DFT results

We ran r²SCAN+SOC on cubic KTl2GaF6 (space group #225) and found that its VB spin splitting is 0.00 meV, its valence-band spin-splitting strength αv is 0.00 eV Å, its SOC-induced conduction-band spin splitting is 0.00 meV and its spin-splitting coefficient αCB is 0.00 eV Å.

We ran r²SCAN+SOC on monoclinic NaBaBSe3 (space group #12) and found that its VB spin splitting is 0.00 meV, its valence-band spin-splitting strength αv is 0.00 eV Å, its SOC-induced conduction-band spin splitting is 0.00 meV and its spin-splitting coefficient αCB is 0.00 eV Å.